Computed values

crystal	case	theory	remark	result
gaseous Zr(MeCp)(OMe)	name: methoxo(methylcyclopentadienyl)zirconium	ωB97X-D3(BJ)	-	shortest Zr-C distance (center to ligand) 2.445 Å; longest Zr-C distance (center to ligand) 2.558 Å; Zr-O distance 1.944 Å; MeCp-Zr-O angle 174 degrees
gaseous ZrCp(NMe2)2⁻	singlet, anion of: (cyclopentadienyl)bis(dimethylamido)zirconium	ωB97X-D3(BJ)	a ground state's spin is unsure; more diffuse functions might bind the anion more; the ion is at best metastable	shortest Zr-C distance (center to ligand) 2.365 Å; longest Zr-C distance (center to ligand) 2.598 Å; shortest Zr-N distance (center to ligand) 2.103 Å; longest Zr-N distance (center to ligand) 2.117 Å; smallest Cp-Zr-N angle 113 degrees; largest Cp-Zr-N angle 131 degrees
gaseous ZrCp(OH)3	name: (cyclopentadienyl)trihydroxozirconium	ωB97X-D3(BJ)	-	shortest Zr-C distance (center to ligand) 2.518 Å; longest Zr-C distance (center to ligand) 2.529 Å; Zr-O distance (center to ligand) 1.947 Å; smallest Cp-Zr-O angle 113 degrees; largest Cp-Zr-O angle 114 degrees; smallest O-Zr-O angle 105 degrees
gaseous ZrCpF3⁺	doublet, cation of: (cyclopentadienyl)trifluorozirconium	ωB97X-D3(BJ)	-	shortest Zr-C distance (center to ligand) 2.603 Å; longest Zr-C distance (center to ligand) 2.658 Å; Zr-F distance (center to ligand) 1.877 Å; smallest Cp-Zr-F angle 106 degrees; largest Cp-Zr-F angle 113 degrees; smallest F-Zr-F angle 109 degrees
gaseous ZrCpH⁻	quartet, anion of: (cyclopentadienyl)hydridozirconium	ωB97X-D3(BJ)	a ground state's spin is unsure	shortest Zr-C distance (center to ligand) 2.442 Å; longest Zr-C distance (center to ligand) 2.476 Å; Zr-H distance (center to ligand) 2.024 Å; Cp-Zr-H angle 171 degrees
gaseous ZrCp(OEt)3	-	PBE0-D3(BJ)	-	shortest Zr-C distance (centre to ligand) 2.534 Å; longest Zr-C distance (centre to ligand) 2.543 Å; Zr-O distance (centre to ligand) 1.936 Å; intrinsic atomic orbital charge on the central Zr 1.52 e; Bader charge on the central Zr 2.50 e
gaseous ZrCp⁺	triplet, cation of: (cyclopentadienyl)zirconium	ωB97X-D3(BJ)	-	shortest Zr-C distance (center to ligand) 2.360 Å; longest Zr-C distance (center to ligand) 2.438 Å
gaseous ZrCpCl⁻	quartet, anion of: chloro(cyclopentadienyl)zirconium	ωB97X-D3(BJ)	a ground state's spin is unsure	shortest Zr-C distance (center to ligand) 2.448 Å; longest Zr-C distance (center to ligand) 2.459 Å; Zr-Cl distance 2.482 Å; Cl-Zr-Cp angle 177 degrees
gaseous Zr(MeCp)(OiPr)3	-	PBE0-D3(BJ)	-	shortest Zr-C distance (centre to ligand) 2.530 Å; longest Zr-C distance (centre to ligand) 2.558 Å; Zr-O distance (centre to ligand) 1.933 Å; intrinsic atomic orbital charge on the central Zr 1.51 e; Bader charge on the central Zr 2.50 e
gaseous Zr(CH2SiMe3)Cl3⁺	doublet, rearranged, cation of: trichloro(trimethylsilylmethyl)zirconium	ωB97X-D3(BJ)	-	shortest Zr-C distance 2.609 Å; shortest Zr-Cl distance 2.287 Å
gaseous ZrCpF3⁻	doublet, anion of: (cyclopentadienyl)trifluorozirconium	ωB97X-D3(BJ)	-	shortest Zr-C distance (center to ligand) 2.476 Å; longest Zr-C distance (center to ligand) 2.622 Å; Zr-F distance (center to ligand) 2.009 Å; smallest Cp-Zr-F angle 104 degrees; largest Cp-Zr-F angle 147 degrees; smallest F-Zr-F angle 89 degrees
gaseous Zr(MeCp)2Me⁺	singlet, cation of: methylbis(methylcyclopentadienyl)zirconium	ωB97X-D3(BJ)	-	shortest Zr-C distance (center to ligand) 2.213 Å; longest Zr-C distance (center to ligand) 2.483 Å; smallest C-Zr-MeCp angle 110 degrees; largest C-Zr-MeCp angle 111 degrees; MeCp-Zr-MeCp angle 138 degrees